Computed values

Calculations on cadmium germanium phosphide chalcopyrite with PBEsol yield a median optical excitation energy of 3.493 eV. Calculations on monoclinic LaAlSe2 [Cm, monoclinic] with SCAN+rVV10 yield a median optical excitation energy of 3.281 eV. Calculations on monoclinic YInTa2O8 [P2, monoclinic] (fixed LaYTa2O8 cell) with PBEsol yield a median optical excitation energy of 7.374 eV. Calculations on monoclinic Bi3GaS3Te3 [Pm, monoclinic] (ε_biax = +2.4% in the (001) plane) with r²SCAN+rVV10 yield a median optical excitation energy of 3.039 eV, a ΔE vs. the undeformed cell of 6.678 meV per atom and a mean biaxial stress (tension positive) of 1.502 GPa. With r2SCAN, we obtain for tetragonal LiAgCrO4 [I-4, tetragonal] (uniaxial [001] strain of +1.2%) a median optical excitation energy of 4.473 eV, a ΔE vs. the undeformed cell of 0.160 meV per atom and a uniaxial stress σ (positive in tension) of 0.304 GPa. With r²SCAN0, we obtain for monoclinic silver pyrosilicate (Ag6Si2O7) [P2/c, monoclinic] (remark: doubtful: the cell may not be fully relaxed) a median optical excitation energy of 8.683 eV. With TASK, we obtain for triclinic AgGaSO [P1, triclinic] (P1-type order, 60% pairs of dissimilar atoms) (remark: doubtful: a label or description may not fit the structure that was computed) a median optical excitation energy of 7.697 eV. With r2SCAN, we obtain for KAgPtF6 [P312] (+2% biaxial strain in the (0001) plane) a median optical excitation energy of 7.275 eV, a ΔE vs. the undeformed cell of 2.616 meV per atom and a mean biaxial stress (tension positive) of 1.204 GPa. Calculations on NaBaAgHfS4 [P-42c] with MS1 yield a median optical excitation energy of 6.065 eV. Calculations on NaHSe [P4/nmm] with HSE06+D3 yield a median optical excitation energy of 7.834 eV. With G0W0+BSE, we obtain for monoclinic In3AsS3 [Cm, monoclinic] a median optical excitation energy of 4.675 eV. With r2SCAN, we obtain for hexagonal Mg2In2O5 [P6_3/mmc, hexagonal] a median optical excitation energy of 8.667 eV. Calculations on trigonal Zn6STe5 [P3m1, trigonal] with rSCAN yield a median optical excitation energy of 4.943 eV. With r²SCAN+rVV10, we obtain for 2H-tungsten ditelluride a median optical excitation energy of 3.619 eV. Calculations on monoclinic Mg2Ge3ZnO6 [Pm, monoclinic] (fixed Mg2Sn3ZnO6 cell) with rev-vdW-DF2 yield a median optical excitation energy of 5.242 eV. With r2SCAN, we obtain for rhombohedral K5H4Cl [R-3m, rhombohedral] a median optical excitation energy of 8.122 eV. With rev-vdW-DF2, we obtain for stibnite antimony sulfide a median optical excitation energy of 3.036 eV. Calculations on triclinic CdHgGe2P3As [P1, triclinic] with PBEsol yield a median optical excitation energy of 2.728 eV. With OFR2, we obtain for cubic CaHfPb2O6 [F-43m, cubic] a median optical excitation energy of 6.156 eV. Calculations on trigonal Ga2Al4As3Sb3 [P3m1, trigonal] with r²SCAN+D3(BJ) yield a median optical excitation energy of 4.151 eV. With r²SCAN+D3(BJ), we obtain for orthorhombic arsenic trifluoride (AsF3) [Ama2, orthorhombic] a median optical excitation energy of 9.924 eV. Calculations on CdHfSi2O7 [C2] with PBEsol yield a median optical excitation energy of 10.15 eV and a directionally averaged hole effective mass (harmonic mean) of 2.123 m₀. With HSE06+BSE, we obtain for hexagonal strontium oxide (SrO) [P6_3/mmc, hexagonal] a median optical excitation energy of 7.856 eV. With LDA, we obtain for MgZnC [F-43m] a median optical excitation energy of 4.368 eV. With r2SCAN, we obtain for orthorhombic tantala (Ta2O5) [Pnma, orthorhombic] (fixed V2O5 cell) a median optical excitation energy of 8.698 eV. With r2SCAN, we obtain for rhombohedral HfTiFe3Sb2 [R3m, rhombohedral] (fixed HfTiFe3As2 cell) a median optical excitation energy of 2.916 eV. With rev-vdW-DF2, we obtain for InSiTe3 [P-31m] (+3% shear strain between [11-20] and [1-100]) a median optical excitation energy of 2.683 eV, a ΔE vs. the undeformed cell of 2.122 meV per atom and a τ_shear of 0.724 GPa. With PBEsol, we obtain for CuAlS2 [P63/mmc] a median optical excitation energy of 5.612 eV. With r2SCAN, we obtain for monoclinic RhSnS [P2_1/c, monoclinic] a median optical excitation energy of 2.376 eV. With AM05, we obtain for NaAu3ZrSe2S2 [Cmm2] a median optical excitation energy of 3.459 eV. Calculations on LiCuPb2Cl6 [R3] with r2SCAN yield a median optical excitation energy of 7.051 eV. With r2SCAN, we obtain for SiO2 [P6322] a median optical excitation energy of 14.37 eV.